Simulation summary

Formula & Space group & System & Functional & Remark & Result \\
\hline
the aqueous cleavage of the Si-O bond of Si(OSi(OH)3)(OH)2-OSi(OH)3 (a cluster model of SiO2) by HF & - & 3 further explicit waters, etchant at 1 mol/L, associative path & PBE0-D3(BJ)/SMD//B3LYP-D4 & this method missed its lab check & complexation free energy at 25 °C (reactant complex minus separated reactants) -2.4 kJ/mol; free energy of the Si–F bond-forming transition state TS1 relative to the isolated reactants at 25 °C 51.1 kJ/mol; Gibbs free energy of the first intermediate (adduct) relative to the separated reactants at 25 °C 35.5 kJ/mol; relative Gibbs energy of TS2 (hydrogen transfer, 25 °C, separated reactants as zero) 35.1 kJ/mol; second-intermediate free energy referenced to the free reactants (adduct, 25 °C) 34.9 kJ/mol; Gibbs energy ΔG of the Si–O bond-breaking transition state TS3 at 25 °C referenced to infinitely separated reactants 37.7 kJ/mol \\
Si (elemental silicon) & Fd-3m & interstitial Ar at the (111) extrinsic stacking fault, in the q = 0 charge state & r2SCAN (VASP) & not checked against measurements & energy of segregation to the preferred site within or next to the fault (negative when segregation is favored) -1.728 eV \\